We ran r²SCAN ΔSCF on an O atom (neighbours Ga at 1.91 Å (which has 4 O), In at 2.18 Å (5 O), In at 2.22 Å (6 O), In at 2.23 Å (6 O)) in amorphous InGaZnO4 of low density (5.24 g/cm³) (defect-free, quenched sample 8) (remark: not checked against measurements; a learned potential made the glass) and found that its O 1s XPS binding energy shift vs. the mean over O atoms in the defect-free film is 0.48 eV.